crystal, system, functional, remark, result
the gas-phase reaction ZrMe → Zr + Me, -, a collision-limit estimate on PBE0-D3(BJ), not checked against measurements; a ground state's spin is unsure; spin-orbit coupling is treated only roughly, "maximum possible log10 k∞ at 200 °C, k∞ in s⁻¹ -13.3; maximum possible log10 k∞ at 300 °C, k∞ in s⁻¹ -8.2; maximum possible log10 k∞ at 400 °C, k∞ in s⁻¹ -4.7"
bare GaAs(001)-c(4×4) (β structure), "reaction HCl(g) → Cl* + H* (dissociative adsorption) at the two atoms of one dimer (bare As and bare As), the dimer is the middle one of its block, 1.28 nm² cell", transition-state theory on RPBE//r2SCAN+rVV10, r2SCAN+rVV10 missed its lab check on barriers, "lg(r/s⁻¹) per free surface site, gas → TS, 1 Torr, 400 °C -4.9; lg(r/s⁻¹) per free surface site, gas → TS, 1 Torr, 550 °C -3.4; lg(r/s⁻¹) per free surface site, gas → TS, 1 Torr, 700 °C -2.4"